With PBEsol, we obtain for the (010) surface of PtSeTe (Cm) (7.8 Å film) an average nearest-neighbor distance of 2.509 Å, a slab thickness between the outermost nuclei of 6.304 Å and a minimum nearest-neighbour distance of 2.404 Å.
With PBEsol, we obtain for the Ni1 Pt1 (11-20) surface (R-3m) (d_slab = 6.7 Å) an average nearest-neighbor distance of 2.506 Å, a slab thickness between the outermost nuclei of 5.225 Å and a minimum nearest-neighbour distance of 2.434 Å.